the gas-phase reaction WOF4 + NH3 → WOF3(NH2) + HF was studied in r2SCAN-D4//PBE0-D3(BJ) (remark: not checked against measurements; the barrier from the reactants' complex may be much higher), where its one-step activation enthalpy at 298 K relative to the separated reactants equals 72.6 kJ mol⁻¹.

Within rev-vdW-DF2//PBE0-D3(BJ), the gas-phase reaction SiH3N(CH3)2 → HN(CH3)2 + SiH2 (remark: the same calculation in ωB97M-V missed its lab check on main-group barriers; the saddle lies below the separated products) is found to have a ΔH‡ at 298 K for one step of 239.9 kJ mol⁻¹.

Within ωB97M-V//PBE0-D3(BJ), the gas-phase reaction Y(tBu)3 → YH(tBu)2 + Me2C=CH2 (remark: not checked against measurements; the saddle lies below the separated products) is found to have an enthalpy of activation, ΔH‡, at T = 298 K for one step of 55.1 kJ mol⁻¹, a GTS − G_reactants at 298 K and 1 bar, single step of 57 kJ mol⁻¹, a GTS − G_reactants at 500 K and 1 bar, single step of 58 kJ mol⁻¹ and a GTS − G_reactants at 700 K and 1 bar, single step of 59 kJ mol⁻¹.

the gas-phase reaction YH3 + H2O → YH2(OH) + H2 was studied in PBE0-D3(BJ) (remark: not checked against measurements; the reactants first form a complex; the barrier from the reactants' complex may be much higher), where its one-step activation enthalpy at 298 K relative to the separated reactants equals -116.2 kJ mol⁻¹ and its S(TS) − ΣS(separated reactants) at 298 K and 1 bar, one step equals -133 J/(mol K).

Within ωB97M(2)//PBE0-D3(BJ), the gas-phase reaction BH3 + H2O → BH2(OH) + H2 (remark: not checked against measurements; the barrier from the reactants' complex may be much higher) is found to have a one-step activation enthalpy at 298 K relative to the separated reactants of 38.7 kJ mol⁻¹.

Within PBE0-D3(BJ), the gas-phase reaction MgH2 + H2O → MgH(OH) + H2 (remark: not checked against measurements; the reactants first form a complex; the barrier from the reactants' complex may be much higher) is found to have a one-step activation enthalpy at 298 K relative to the separated reactants of -45.9 kJ mol⁻¹ and a S(TS) − ΣS(separated reactants) at 298 K and 1 bar, one step of -110 J/(mol K).

the gas-phase reaction Ir(acac)3 + H2 → IrH(acac)2 + Hacac (acac: acetylacetonato) was studied in ωB97M-V//PBE0-D3(BJ) (remark: not checked against measurements; oxidative addition wasn't searched), where its one-step activation enthalpy at 298 K relative to the separated reactants equals 168.6 kJ mol⁻¹, its Gibbs free energy of activation at 298 K and 1 bar (one step, relative to separated reactants) equals 196 kJ mol⁻¹, its Gibbs free energy of activation at 500 K and 1 bar (one step, relative to separated reactants) equals 215 kJ mol⁻¹ and its Gibbs free energy of activation at 700 K and 1 bar (one step, relative to separated reactants) equals 234 kJ mol⁻¹.

Within CCSD(T)//ωB97X-D3(BJ), vapor-phase SiH2 insertion into a bond of SiH2Cl2 producing SiH2ClSiH2Cl (remark: the same calculation in ωB97M-V missed its lab check on activation energies) is found to have a singlet TS enthalpy relative to isolated reactants (T = 298 K) of -24.2 kJ mol⁻¹.

Within ωB97M-V//PBE0-D3(BJ), the gas-phase reaction SeH(NHtBu) → Se + tBuNH2 (remark: not checked against measurements; the products need a change of spin) is found to have an enthalpy of activation, ΔH‡, at T = 298 K for one step of 145.1 kJ mol⁻¹, a GTS − G_reactants at 298 K and 1 bar, single step of 145 kJ mol⁻¹, a GTS − G_reactants at 500 K and 1 bar, single step of 146 kJ mol⁻¹ and a GTS − G_reactants at 700 K and 1 bar, single step of 147 kJ mol⁻¹.

the protolytic elimination of H2 from SiH(CH3)3 + HCOOH to form Si(CH3)3(OCHO) in the gas phase was studied in CCSD(T)//ωB97X-D3(BJ) (remark: the same calculation in ωB97M-V missed its lab check on activation energies), where its singlet TS enthalpy relative to isolated reactants (T = 298 K) equals 120.2 kJ mol⁻¹.

the gas-phase reaction AlH2Br → AlH + HBr was studied in optB88-vdW//PBE0-D3(BJ) (remark: the same calculation in ωB97M-V missed its lab check on main-group barriers; the saddle lies below the separated products), where its ΔH‡ at 298 K for one step equals 240.2 kJ mol⁻¹.

Within CCSD(T)//PBE0-D3(BJ), the gas-phase reaction BiH2(OiPr) → BiH2(OH) + propene (remark: not checked against measurements) is found to have an enthalpy of activation, ΔH‡, at T = 298 K for one step of 246.7 kJ mol⁻¹.

Within r2SCAN-D4//PBE0-D3(BJ), the gas-phase reaction Zr(NiPr2)4 → Zr(NHiPr)(NiPr2)3 + propene (remark: not checked against measurements) is found to have an enthalpy of activation, ΔH‡, at T = 298 K for one step of 257.3 kJ mol⁻¹.

Within PW6B95-D3(BJ)//ωB97X-D3(BJ), the gas-phase reaction CH3CH2OH + SiH(NH2)3 → H2 + Si(NH2)3(OCH2CH3) (second reactant: a molecular model of a hydride on nitride; surface modeled: silicon nitride) (remark: not checked against measurements) is found to have a singlet TS enthalpy relative to isolated reactants (T = 298 K) of 101.8 kJ mol⁻¹.

the gas-phase reaction Ru(EtCp)2 + HF → Ru(EtCp)F + EtCpH was studied in CCSD(T)//PBE0-D3(BJ) (remark: not checked against measurements; the saddle lies below the separated products; the barrier from the reactants' complex may be much higher), where its one-step activation enthalpy at 298 K relative to the separated reactants equals 187.6 kJ mol⁻¹.

Within ωB97M-V//ωB97X-D3(BJ), the gas-phase addition RuO4 + CH3OH → RuO3(CH3O)(OH) (remark: not checked against measurements) is found to have a singlet TS enthalpy relative to isolated reactants (T = 298 K) of 116.1 kJ mol⁻¹.

Within r2SCAN-D4//ωB97X-D3(BJ) (ωB97X-V for some structures), the gas-phase oxidative addition Ru(cymene) + H2O → RuH(cymene)(OH) (cymene: p-cymene) (remark: the same calculation in ωB97M-V missed its lab check on activation energies) is found to have a singlet TS enthalpy relative to isolated reactants (T = 298 K) of -12.0 kJ mol⁻¹.

Within ωB97M(2)//PBE0-D3(BJ), the gas-phase reaction AlH(CH3)I → Al(CH3) + HI (remark: the same calculation in ωB97M-V missed its lab check on main-group barriers) is found to have a ΔH‡ at 298 K for one step of 263.2 kJ mol⁻¹.

Within r2SCAN-D4//PBE0-D3(BJ), the gas-phase reaction Ga(OEt)3 → Ga(OH)(OEt)2 + C2H4 (remark: not checked against measurements) is found to have an enthalpy of activation, ΔH‡, at T = 298 K for one step of 237.8 kJ mol⁻¹.

the gas-phase reaction SiH3CH3 → CH4 + SiH2 was studied in r2SCAN+rVV10//PBE0-D3(BJ) (remark: the same calculation in ωB97M-V missed its lab check on main-group barriers), where its ΔH‡ at 298 K for one step equals 283.2 kJ mol⁻¹.

Within r2SCAN-D4//PBE0-D3(BJ), the gas-phase reaction V(NMe2)4 → VH(NMe2)3 + MeN=CH2 (remark: not checked against measurements; the saddle lies below the separated products) is found to have an enthalpy of activation, ΔH‡, at T = 298 K for one step of 200.4 kJ mol⁻¹.

Within ωB97M-V//PBE0-D3(BJ), the gas-phase reaction In(OMe)3 + H2O → In(OH)(OMe)2 + MeOH (remark: not checked against measurements; the saddle lies below the separated products; the reactants first form a complex; the barrier from the reactants' complex may be much higher) is found to have a one-step activation enthalpy at 298 K relative to the separated reactants of -55.8 kJ mol⁻¹, a Gibbs free energy of activation at 298 K and 1 bar (one step, relative to separated reactants) of -11 kJ mol⁻¹, a Gibbs free energy of activation at 500 K and 1 bar (one step, relative to separated reactants) of 20 kJ mol⁻¹ and a Gibbs free energy of activation at 700 K and 1 bar (one step, relative to separated reactants) of 50 kJ mol⁻¹.

Within CCSD(T)//PBE0-D3(BJ), the gas-phase reaction TiBr4 + SiH4 → TiHBr3 + SiH3Br (remark: not checked against measurements) is found to have a one-step activation enthalpy at 298 K relative to the separated reactants of 123.3 kJ mol⁻¹.

Within ωB97M-V//PBE0-D3(BJ), the gas-phase reaction In(Me-amd) + H2O → In(OH) + HMe-amd (Me-amd: N,N'-dimethylacetamidinato) (remark: not checked against measurements; the saddle lies below the separated products; the reactants first form a complex; the barrier from the reactants' complex may be much higher) is found to have a one-step activation enthalpy at 298 K relative to the separated reactants of -24.0 kJ mol⁻¹, a Gibbs free energy of activation at 298 K and 1 bar (one step, relative to separated reactants) of 25 kJ mol⁻¹, a Gibbs free energy of activation at 500 K and 1 bar (one step, relative to separated reactants) of 57 kJ mol⁻¹ and a Gibbs free energy of activation at 700 K and 1 bar (one step, relative to separated reactants) of 90 kJ mol⁻¹.

Within PBE0-D3(BJ)//ωB97X-D3(BJ), the protolytic elimination of HBr from SiBr4 + CH3OH to form SiBr3OCH3 in the gas phase (remark: the same calculation in ωB97M-V missed its lab check on activation energies) is found to have a singlet TS enthalpy relative to isolated reactants (T = 298 K) of 55.0 kJ mol⁻¹.

the gas-phase silylation Si(CH3)3(N(CH3)2) + Si2H6 → CH3N(CH3)Si(CH3)2SiH3 + SiH3CH3 was studied in r2SCAN-D4//ωB97X-D3(BJ) (remark: not checked against measurements), where its singlet TS enthalpy relative to isolated reactants (T = 298 K) equals 321.7 kJ mol⁻¹.

the gas-phase reaction BHCl2 → BCl + HCl was studied in r2SCAN-D4//PBE0-D3(BJ) (remark: the same calculation in ωB97M-V missed its lab check on main-group barriers; the saddle lies below the separated products), where its ΔH‡ at 298 K for one step equals 340.1 kJ mol⁻¹.

Within PBE0-D3(BJ)//ωB97X-D3(BJ), the gas-phase abstraction Ta((CH3)3CN)(N(CH3)2)3 + H → Ta((CH3)3CN)(CH3NCH2)(N(CH3)2)2 + H2 (remark: the same calculation in ωB97M-V missed its lab check on activation energies) is found to have a ΔH‡(298 K) relative to separated reactants on the doublet surface of -0.1 kJ mol⁻¹.

Within PBE0-D3(BJ), the gas-phase reaction MoOBr3 + NH3 → MoOBr2(NH2) + HBr (remark: not checked against measurements; the barrier from the reactants' complex may be much higher) is found to have a one-step activation enthalpy at 298 K relative to the separated reactants of 46.7 kJ mol⁻¹ and a S(TS) − ΣS(separated reactants) at 298 K and 1 bar, one step of -153 J/(mol K).

Within optB88-vdW//PBE0-D3(BJ), the gas-phase reaction AlH2(Me-amd) → AlH2(CH3) + CH3NCNCH3 (Me-amd: N,N'-dimethylacetamidinate) (remark: the same calculation in ωB97M-V missed its lab check on main-group barriers; the saddle lies below the separated products; a bond opens before this saddle, over an unknown barrier) is found to have a ΔH‡ at 298 K for one step of 224.9 kJ mol⁻¹.

the gas-phase reaction IrHBr2 → IrBr + HBr was studied in ωB97M-V//PBE0-D3(BJ) (remark: not checked against measurements; the saddle lies below the separated products), where its enthalpy of activation, ΔH‡, at T = 298 K for one step equals 133.3 kJ mol⁻¹, its GTS − G_reactants at 298 K and 1 bar, single step equals 132 kJ mol⁻¹, its GTS − G_reactants at 500 K and 1 bar, single step equals 131 kJ mol⁻¹ and its GTS − G_reactants at 700 K and 1 bar, single step equals 131 kJ mol⁻¹.

Within ωB97M-V//ωB97X-D3(BJ), the gas-phase abstraction Ru(EtCp)(dmpd) + OH → Ru(cyclo[C(CH2CH2)CHCHCHCH])(dmpd) + H2O (dmpd: 2,4-dimethylpentadienyl) (remark: this method missed its lab check on activation energies) is found to have a ΔH‡(298 K) relative to separated reactants on the doublet surface of -18.2 kJ mol⁻¹.